{"compound": "Cs3Sr2PaSe6", "space_group": "C2/m", "method": "r2SCAN+rVV10", "mean Bader charge (Cs) [e]": 0.77, "mean Bader charge (Sr) [e]": 1.51, "mean Bader charge (Pa) [e]": 2.21, "mean Bader charge (Se) [e]": -1.26}
{"compound": "cubic RhNi₈S₈", "space_group": "Fm3̄m", "method": "r2SCAN", "mean Bader charge (Ni) [e]": 0.51, "mean Bader charge (Rh) [e]": 0.54, "mean Bader charge (S) [e]": -0.58}
{"compound": "cubic AlLa₄Ge", "space_group": "F4̄3m", "method": "r2SCAN", "mean Bader charge (La) [e]": 0.79, "mean Bader charge (Al) [e]": -1.22, "mean Bader charge (Ge) [e]": -1.90}
{"compound": "monoclinic Fe₂PbCl₆", "space_group": "C2/c", "method": "r2SCAN+U+rVV10", "mean Bader charge (Pb) [e]": 1.38, "mean Bader charge (Fe) [e]": 1.32, "mean Bader charge (Cl) [e]": -0.67}
{"compound": "CsBC4N4", "space_group": "I41/a", "method": "r2SCAN", "mean Bader charge (Cs) [e]": 0.93, "mean Bader charge (B) [e]": 2.13, "mean Bader charge (C) [e]": 0.59, "mean Bader charge (N) [e]": -1.35}
{"compound": "tetragonal PdZrHf₂", "space_group": "P4/mmm", "method": "r2SCAN", "mean Bader charge (Hf) [e]": 0.55, "mean Bader charge (Zr) [e]": 0.47, "mean Bader charge (Pd) [e]": -1.56}
{"compound": "tetragonal La₃As₂O₇Br", "space_group": "P4₂/mnm", "method": "r2SCAN", "mean Bader charge (La) [e]": 2.20, "mean Bader charge (As) [e]": 1.72, "mean Bader charge (O) [e]": -1.33, "mean Bader charge (Br) [e]": -0.75}
{"compound": "monoclinic C₁₄H₈O₂", "space_group": "P2₁/c", "method": "r2SCAN+rVV10", "mean Bader charge (C) [e]": 0.13, "mean Bader charge (H) [e]": 0.07, "mean Bader charge (O) [e]": -1.18}
{"compound": "tetragonal Rh₂Ba₃O₇", "space_group": "I4/mmm", "method": "r2SCAN", "mean Bader charge (Ba) [e]": 1.57, "mean Bader charge (Rh) [e]": 1.59, "mean Bader charge (O) [e]": -1.13}
{"compound": "tetragonal CuZr₄As", "space_group": "P4/mcc", "method": "r2SCAN", "mean Bader charge (Zr) [e]": 0.75, "mean Bader charge (Cu) [e]": -1.50, "mean Bader charge (As) [e]": -1.49}
{"compound": "rhombohedral ZnPd₆Ba₂B", "space_group": "R3̄m", "method": "r2SCAN", "mean Bader charge (Ba) [e]": 1.25, "mean Bader charge (Pd) [e]": -0.46, "mean Bader charge (Zn) [e]": 0.12, "mean Bader charge (B) [e]": 0.15}
{"compound": "Fr4AuI3", "space_group": "Cmmm", "method": "r2SCAN+rVV10", "mean Bader charge (Fr) [e]": 0.81, "mean Bader charge (Au) [e]": -0.80, "mean Bader charge (I) [e]": -0.81}
{"compound": "cubic MoNb₂Ta", "space_group": "F4̄3m", "method": "r2SCAN", "mean Bader charge (Ta) [e]": 0.14, "mean Bader charge (Nb) [e]": 0.28, "mean Bader charge (Mo) [e]": -0.70}
{"compound": "orthorhombic Al₂ZnIr₂NiHf₃", "space_group": "Amm2", "method": "r2SCAN", "mean Bader charge (Hf) [e]": 1.69, "mean Bader charge (Ni) [e]": -2.37, "mean Bader charge (Ir) [e]": -2.72, "mean Bader charge (Zn) [e]": -0.19, "mean Bader charge (Al) [e]": 1.47}
{"compound": "triclinic C₈H₂₈Cu₂N₁₂O₆S₆", "space_group": "P1̄", "method": "r2SCAN+rVV10", "mean Bader charge (Cu) [e]": 0.49, "mean Bader charge (C) [e]": 1.22, "mean Bader charge (O) [e]": -1.26, "mean Bader charge (N) [e]": -1.32, "mean Bader charge (H) [e]": 0.50, "mean Bader charge (S) [e]": -0.22}
{"compound": "InSn4As5", "space_group": "R3m", "method": "r2SCAN+rVV10", "mean Bader charge (In) [e]": 0.82, "mean Bader charge (Sn) [e]": 0.68, "mean Bader charge (As) [e]": -0.70}